The reaction [C2F3O2]* + Mo(CO)6 → [C2F3O2]Mo(CO)5* + CO at a full inhibitor layer of CF3COOH (bound by CF3COOH → C2O2F3* + ½ H2; 5.6 per nm²), less one molecule per cell, on bare TiN(100) (1.78 nm² cell) was studied in optB88-vdW//r2SCAN+rVV10 (remark: not checked against measurements; from a constrained structure, not a true saddle), where its apparent activation energy relative to the separated reactants equals 4.18 eV and its transition-state energy relative to the adsorbed state equals 5.06 eV.

Within ωB97M-V//r2SCAN+rVV10, HfI4 adsorbed on a full inhibitor layer of acetic acid (bound by AcOH + OH* → C2H3O2* + H2O; 6.7 per nm²), less one molecule per cell, on amorphous HfO2 with 6.7 OH/nm² (1.19 nm² cell) (remark: not checked against measurements; includes a rearrangement of the surface; one patch of a glass that a learned potential made) is found to have an adsorption energy of the intact molecule, negative when bound of -1.97 eV.

WOCl4 adsorbed on a full inhibitor layer of (dimethylamino)trimethylsilane (bound by SiMe3(NMe2) → SiC5H14N* + ½ H2; 2.0 per nm²), less one molecule per cell, on clean W(110) (1.48 nm² cell) was studied in r2SCAN+rVV10 (remark: not checked against measurements), where its adsorption energy of the intact molecule, negative when bound equals -4.80 eV.

The reaction HfCp2Me2 → C12H15Hf* + H* (by C-H scission; HfCp2Me2 = bis(cyclopentadienyl)dimethylhafnium) at a full inhibitor layer of butanethiol (bound by BuSH → C4H9S* + ½ H2; 5.7 per nm²), less one molecule per cell, on bare Ru(0001) (1.57 nm² cell) was studied in r2SCAN+rVV10 (remark: not checked against measurements; the inhibitors move aside, over an unknown barrier), where its reaction energy to the adsorbed products, relative to the separated reactants equals 0.32 eV.

Within transition-state theory on r2SCAN+rVV10, the reaction C8H18O3P* → C8H17* + HO3P* at a full inhibitor layer of octylphosphonic acid (bound by OctPO3H2 → PC8H18O3* + ½ H2; 5.4 per nm²) on clean Cu(111) (1.48 nm² cell) (remark: this method missed its lab check on layers' densities and losses; a higher saddle may lie on the way; a surface atom is also pulled from its site; an unconfirmed saddle; other bonds change too; with estimated vibrations) is found to have a log10 of the forward-reaction A-factor (in 1/s) at 250 °C of 13.4 and a base-10 logarithm of the forward rate constant in s⁻¹ at 250 °C of -12.8.

Within transition-state theory on rev-vdW-DF2//r2SCAN+rVV10, the reaction Hf(NMe2)4 → C8H23HfN4* + H* (by C-H scission; Hf(NMe2)4 = tetrakis(dimethylamido)hafnium) at a full inhibitor layer of acetylacetone (enol) (bound by Hacac → C5H7O2* + H*; 2.6 per nm²) on bare C54-phase TiSi2(001) (1.57 nm² cell, gas at 10 Pa) (remark: not checked against measurements; assumes that the H is carried off; other bonds change too; the slab has a lower form; with estimated vibrations) is found to have a log10 of the site-normalised net rate (s⁻¹) at 150 °C, parallel reactions not considered of -20.5, a log10 of the site-normalised net rate (s⁻¹) at 250 °C, parallel reactions not considered of -18.0 and a log10 of the site-normalised net rate (s⁻¹) at 350 °C, parallel reactions not considered of -16.3.

Within transition-state theory on r2SCAN+rVV10, the reaction O-H* + MoCl5 → O-MoCl4* + HCl at a full inhibitor layer of bis(dimethylamino)dimethylsilane (bound by SiMe2(NMe2)2 + H* → SiC4H12N* + C2H7N; 2.0 per nm²) on β-Si3N4(0001) surface with OH and NH densities of 6.0 and 6.0 nm⁻², respectively (1.50 nm² cell, gas at 10 Pa) (remark: not checked against measurements; the slab has a lower form; with estimated vibrations) is found to have an activation energy for reaction out of the adsorbed state from the Arrhenius equation at 400 °C of 2.18 eV, a log10 of the attempt frequency for reaction from the adsorbed state in s⁻¹ at 400 °C of 12.2, a log10 k_fwd (k_fwd in s⁻¹, adsorbed reactant) at 400 °C of -4.1 and a log10 of the reaction probability per surface collision at 400 °C of -16.9.

Within transition-state theory on optB88-vdW//r2SCAN+rVV10, the reaction O-H* + Ru(tmm)(CO)3 → O-Ru(CO)3(tmm·H)* (Ru(tmm)(CO)3 = tricarbonyl(trimethylenemethane)ruthenium) at a full inhibitor layer of octylphosphonic acid (bound by OctPO3H2 + OH* → PC8H18O3* + H2O; 4.1 per nm²), less one molecule per cell, on amorphous SiO2 with 4.1 OH/nm² (1.45 nm² cell, gas at 10 Pa) (remark: not checked against measurements; an unconfirmed saddle; one patch of a glass that a learned potential made; the product can fall back, so it assumes a further step that takes 1 s; the reference layer relaxed to a lower form; the slab has a lower form; with estimated vibrations) is found to have a log10 of the site-normalised net rate (s⁻¹) at 150 °C, parallel reactions not considered of -25.3, a log10 of the site-normalised net rate (s⁻¹) at 250 °C, parallel reactions not considered of -23.2 and a log10 of the site-normalised net rate (s⁻¹) at 350 °C, parallel reactions not considered of -21.8.

Within transition-state theory on optB88-vdW//r2SCAN+rVV10, bis(ethylcyclopentadienyl)ruthenium adsorbed on a full inhibitor layer of aniline (bound by aniline → C6H6N* + ½ H2; 3.9 per nm²) on (110)-oriented Mo with a (2×1) superstructure of O in threefold hollows (one O per two surface Mo atoms) (1.82 nm² cell, gas at 10 Pa) (remark: not checked against measurements; with estimated vibrations) is found to have a log10 of the equilibrium fractional coverage by the intact molecule at 250 °C, ignoring reactions of -6.9.

The reaction N-H* + MoCl5 → N-MoCl4* + HCl on amorphous Si2N2O (1.7 NH2/nm², 3.4 OH/nm², 3.4 NH/nm²) (1.18 nm² cell, gas at 10 Pa) was studied in transition-state theory on optB88-vdW//r2SCAN+rVV10 (remark: r2SCAN+rVV10 missed its lab check on sticking probabilities; includes a surface proton's move; its edge-sharing tetrahedra may be unusually reactive; one patch of a glass that a learned potential made; the slab has a lower form; with estimated vibrations), where its activation energy for reaction out of the adsorbed state from the Arrhenius equation at 250 °C equals 0.85 eV and its log10 k_fwd (k_fwd in s⁻¹, adsorbed reactant) at 250 °C equals 4.7.

Within transition-state theory on HSE06-D3(BJ)//r2SCAN+rVV10, tetrakis(dimethylamido)hafnium adsorbed on a full inhibitor layer of bis(dimethylamino)dimethylsilane (bound by SiMe2(NMe2)2 + H* → SiC4H12N* + C2H7N; 2.0 per nm²), less one molecule per cell, on amorphous MoO3 with 4.1 OH per nm² (a model of molybdenum's native oxide) (1.46 nm² cell) (remark: not checked against measurements; its electronic state is in doubt; one patch of a glass that a learned potential made; with estimated vibrations) is found to have an Arrhenius activation energy of molecular desorption at 250 °C of 1.84 eV, a log10 of the molecular desorption rate constant in s⁻¹ at 150 °C of -1.5, a log10 of the molecular desorption rate constant in s⁻¹ at 250 °C of 2.7 and a log10 of the molecular desorption rate constant in s⁻¹ at 350 °C of 5.5.

Within transition-state theory on optB88-vdW//r2SCAN+rVV10, the reaction Ru(C5H5)(CO)2* + H2 → RuH(CO)2* + CpH on amorphous WO3 with 4.1 OH per nm² (a model of tungsten's native oxide), carrying the product of O-H* + RuCpEt(CO)2 → O-Ru(C5H5)(CO)2* + C2H6 (1.46 nm² cell, gas at 10 Pa) (remark: not checked against measurements; a lower path may exist; one patch of a glass that a learned potential made; other bonds change too; the precursor's own reaction is doubtful) is found to have a log10 of the site-normalised net rate (s⁻¹) at 150 °C, parallel reactions not considered of -15.7, a log10 of the site-normalised net rate (s⁻¹) at 250 °C, parallel reactions not considered of -11.8, a log10 of the site-normalised net rate (s⁻¹) at 350 °C, parallel reactions not considered of -9.1 and a log10 of the site-normalised net rate (s⁻¹) at 450 °C, parallel reactions not considered of -7.1.

Within transition-state theory on r2SCAN+rVV10, bis(tert-butylimido)bis(dimethylamido)molybdenum adsorbed on Co native oxide surface model: wurtzite CoO(0001), 5.7 OH/nm², all bridging (1.40 nm² cell) (remark: not checked against measurements) is found to have an Arrhenius activation energy of molecular desorption at 250 °C of 1.82 eV, a log10 of the desorption prefactor of the molecularly adsorbed species in s⁻¹ at 250 °C of 23.1, a log10 of the molecular desorption rate constant in s⁻¹ at 150 °C of 1.5, a log10 of the molecular desorption rate constant in s⁻¹ at 250 °C of 5.6, a log10 of the molecular desorption rate constant in s⁻¹ at 350 °C of 8.4 and a log10 of the molecular desorption rate constant in s⁻¹ at 450 °C of 10.4.

The reaction MoO2Cl2 → MoOCl2* + O* at a full inhibitor layer of aniline (bound by aniline → C6H6N* + ½ H2; 3.9 per nm²) on bare cubic TaN(100), distorted (1.54 nm² cell, gas at 10 Pa) was studied in transition-state theory on rev-vdW-DF2//r2SCAN+rVV10 (remark: not checked against measurements; from a constrained structure, not a true saddle; its electronic state is in doubt; other bonds change too; the adsorbed precursor is ionized, so this holds only at about one per cell; the ideal slab's distortion is peculiar to this cell; with estimated vibrations), where its log10 of the site-normalised net rate (s⁻¹) at 250 °C, parallel reactions not considered equals 3.3, its log10 of the site-normalised net rate (s⁻¹) at 400 °C, parallel reactions not considered equals 1.1 and its log10 of the site-normalised net rate (s⁻¹) at 550 °C, parallel reactions not considered equals -1.8.

The reaction HfCp(NMe2)3 → Hf(C5H5)(NMe2)2* + NMe2* (HfCp(NMe2)3 = (cyclopentadienyl)tris(dimethylamido)hafnium) on clean Ir(111) (1.02 nm² cell, gas at 10 Pa) was studied in transition-state theory on r2SCAN+rVV10 (remark: this method missed its lab check on sticking probabilities; a higher saddle may lie on the way; crowded by its periodic images; no saddle was found; the adsorbed molecule has a nearly broken bond; the path is probably at a poor site; the product can fall back, so it assumes a further step that takes 1 s), where its log10 of the site-normalised net rate (s⁻¹) at 150 °C, parallel reactions not considered equals -5.1, its log10 of the site-normalised net rate (s⁻¹) at 250 °C, parallel reactions not considered equals -4.4, its log10 of the site-normalised net rate (s⁻¹) at 350 °C, parallel reactions not considered equals -3.9 and its log10 of the site-normalised net rate (s⁻¹) at 450 °C, parallel reactions not considered equals -3.6.

MoO2Cl2 adsorbed on a full inhibitor layer of aniline (bound by aniline + OH* → C6H6N* + H2O; 3.3 per nm²), less one molecule per cell, on La2O3(0001) (hexagonal, hydroxylated, 10.0 OH/nm²) (1.20 nm² cell) was studied in r2SCAN+rVV10 (remark: not checked against measurements; includes a rearrangement of the surface; the slab has a lower form; the surface has many forms, and lower ones may exist), where its adsorption energy of the intact molecule, negative when bound equals -1.66 eV.

Within transition-state theory on HSE06-D3(BJ)//r2SCAN+rVV10, H2 adsorbed on Cu2O(100) (5.6 bridging OH/nm², a model of copper's native oxide) after O-H* + MoOCl4 → O-MoOCl3* + HCl, with its product in place (1.43 nm² cell, gas at 10 Pa) (remark: not checked against measurements; its electronic state is in doubt; the precursor's own reaction is doubtful) is found to have a log10 of the equilibrium fractional coverage by the intact molecule at 250 °C, ignoring reactions of -6.8.

Within rev-vdW-DF2//r2SCAN+rVV10, the reaction Ru(EtCp)2 → Ru(EtCp)* + EtCp* (Ru(EtCp)2 = bis(ethylcyclopentadienyl)ruthenium) at a full inhibitor layer of trimethoxy(propyl)silane (bound by Si(nPr)(OMe)3 → SiC6H15O3* + ½ H2; 1.4 per nm²), less one molecule per cell, on bare Co(0001) (1.47 nm² cell) (remark: not checked against measurements; from a constrained structure, not a true saddle) is found to have an apparent activation energy relative to the separated reactants of 0.61 eV and a ΔE‡ shift of the TS level by the inhibitor (inhibited − uninhibited, best site on each) of 0.99 eV.

MoO2Cl2 adsorbed on a full inhibitor layer of (dimethylamino)trimethylsilane (bound by SiMe3(NMe2) → SiC5H14N* + ½ H2; 0.9 per nm²) on bare NiSi(010), in the setting Pnma, whose b is the shortest axis (1.13 nm² cell, gas at 10 Pa) was studied in transition-state theory on rev-vdW-DF2//r2SCAN+rVV10 (remark: not checked against measurements; the slab has a lower form; with estimated vibrations), where its log10 of the equilibrium fractional coverage by the intact molecule at 400 °C, ignoring reactions equals 0.0.

The reaction O-[C4H11Si]* + MoO2Cl2 → O-MoOCl2(O[C4H11Si])* at a full inhibitor layer of butylsilane (bound by SiH3(nBu) + H* → SiC4H11* + H2; 2.7 per nm²), less one molecule per cell, on amorphous Al2O3 with 7.2 OH/nm² (1.11 nm² cell) was studied in optB88-vdW//r2SCAN+rVV10 (remark: not checked against measurements; an unconfirmed saddle; one patch of a glass that a learned potential made; the slab has a lower form; the top may be a constrained point on the way into the layer), where its apparent activation energy relative to the separated reactants equals -0.18 eV and its transition-state energy relative to the adsorbed state equals 0.54 eV.

The reaction MoCl5 → MoCl4* + Cl* at a full inhibitor layer of aniline (bound by aniline → C6H6N* + H*; 3.6 per nm²) on unpassivated (111)-oriented CoSi2 with a terminal Si-Co-Si trilayer (1.10 nm² cell) was studied in rev-vdW-DF2//r2SCAN+rVV10 (remark: not checked against measurements), where its reaction energy to the adsorbed products, relative to the separated reactants equals -1.49 eV.